{"compound": "CsBi₂F₇", "system": "(100) film, about 7 Å thick (on the ordered crystal's own axes), with Cl for the outermost F", "method": "HSE", "calculated smallest direct gap [eV]": 4.716}
{"compound": "monoclinic rhenium dioxide trifluoride", "space_group": "P2₁/c, monoclinic", "system": "W-for-Re substitution, 1 in 8", "method": "r2SCANh", "remark": "doubtful", "calculated widest gap near the Fermi level [eV]": 2.963}
{"compound": "(010) orthorhombic Pb₃TeO₄I₂ surface", "space_group": "Amm2, orthorhombic", "system": "8.6 Å film", "method": "r²SCAN", "surface energy [J/m2]": 0.51}
{"compound": "monoclinic Ni₂AuAl₅", "space_group": "P2, monoclinic", "method": "r²SCAN", "lattice constant a [Å]": 4.642, "lattice constant b [Å]": 5.292, "lattice constant c [Å]": 4.724, "density [g/cm³]": 6.697, "mean distance to the nearest neighbour [Å]": 2.573, "mean distance from Au to its 12 nearest neighbours [Å]": 2.707}
{"compound": "fluorite-type platinum dialuminide", "system": "W-for-Pt substitution, 1 in 8", "method": "r²SCAN", "density of states within about 0.4 eV of the Fermi level [states/eV per atom]": 0.454}
{"compound": "(100) tetragonal AcZnPO surface", "space_group": "P4/nmm, tetragonal", "system": "18.3 Å film", "method": "HISS", "calculated band gap [eV]": 1.92}
{"compound": "trigonal Hf₃NbAl₂C₂", "space_group": "P3m1, trigonal", "method": "r2SCAN+SOC", "density of states within about 0.4 eV of the Fermi level [states/eV per atom]": 0.311}
{"compound": "trigonal Ta₃W₃C₂N₄", "space_group": "P3m1, trigonal", "system": "P-for-N substitution (site 3 of 4), 1 in 16", "method": "HSE", "substitution energy [eV]": 2.65}
{"compound": "tetragonal Ti₄MnCo₅", "space_group": "P4/mmm, tetragonal", "method": "GGA-PBEsol", "bulk modulus [GPa]": 185}
{"compound": "Hf3Zr5N8", "space_group": "P3m1", "method": "HSE", "density of states within about 0.4 eV of the Fermi level [states/eV per atom]": 0.200}
{"compound": "Hf₂Pd₂Au", "system": "(001) film, about 10 Å thick (on the ordered crystal's own axes), with Ag for the outermost Au", "method": "HSE", "work function [eV]": 4.17}
{"compound": "(11-20) trigonal Ru₃RhPt₂ surface", "space_group": "P3m1, trigonal", "system": "5.4 Å film", "method": "HSE", "remark": "doubtful: it includes the strain energy of another functional's geometry", "surface energy [J/m2]": 2.92}
{"compound": "cubic Mn₄Rh₄Co₃IrSi₄", "space_group": "P-43m, cubic", "method": "HSE", "remark": "doubtful: it includes the strain energy of another functional's geometry", "energy of mixing from MnRhCoSi and MnRhIrSi in the F-43m structure [meV/atom]": -14.41}
{"compound": "stannite Cu2CdSiTe4", "space_group": "I-42m", "system": "Rh substituting for Cu, 1 in 8", "method": "r²SCAN", "remark": "doubtful: the moment doesn't fit the electron count, so bands are partly filled on this k-mesh", "net spin moment of the cell [μB]": 1.333, "largest spin moment on one atom [μB]": 0.691}
{"compound": "orthorhombic Y₅Ni₂Te", "space_group": "Fmmm, orthorhombic", "system": "Se-for-Te substitution, 1 in 4", "method": "SOGGA", "substitution energy [eV]": -0.30}
{"compound": "(001) monoclinic RbAgS₃ surface", "space_group": "C2/c, monoclinic", "system": "7.0 Å film", "method": "HSE", "ionization potential [eV]": 4.95}
{"compound": "(010) orthorhombic BaAg₂Te₂ surface", "space_group": "Pnma, orthorhombic", "system": "6.9 Å film", "method": "HSE", "remark": "doubtful: it includes the strain energy of another functional's geometry", "surface energy [J/m2]": 0.43}
{"compound": "C54 RuAl₂", "method": "PBEsol+DMFT", "largest lasting moment of a d shell in the paramagnet [μB]": 0.007, "largest instantaneous moment of a d shell [μB]": 1.405}
{"compound": "(001) cubic V₄SbSe₈ surface", "space_group": "F-43m, cubic", "system": "10.2 Å film", "method": "r²SCAN", "mean distance to the nearest neighbour [Å]": 2.485, "distance between the film's outermost nuclei [Å]": 8.542, "shortest distance between two atoms [Å]": 2.343}
{"compound": "triclinic Nb₄Ru₅Ir", "space_group": "P-1, triclinic", "method": "WC", "density of states within about 0.2 eV of the Fermi level [states/eV per atom]": 0.661}
{"compound": "orthorhombic indium monosulfide", "space_group": "Pnnm, orthorhombic", "method": "HSE", "calculated widest gap near the Fermi level [eV]": 2.528, "calculated gap between filled and empty levels [eV]": 2.528, "measured": "band gap = 2.07 eV (β, orthorhombic, indirect)"}
{"compound": "monoclinic RuRh₂Co₂Al₅", "space_group": "Cm, monoclinic", "system": "Fe-for-Al substitution (next to 6 Al, 3 Co, 4 Rh and 1 Ru), 1 in 15", "method": "HSE", "remark": "doubtful: the cells may be in different spin or electronic states, so their differences needn't come from the stated change", "substitution energy [eV]": 0.43}
{"compound": "trigonal In₈N₅As₃", "space_group": "P3m1, trigonal", "system": "neutral vacant In site (site 7 of 8), 48-atom cell, from the pure elements", "method": "r²SCAN", "formation energy [eV]": 4.09}
{"compound": "tetragonal YCuBC", "space_group": "P4/nmm, tetragonal", "system": "Ni-for-Cu substitution, 1 in 8", "method": "TM", "density of states within about 0.4 eV of the Fermi level [states/eV per atom]": 0.304}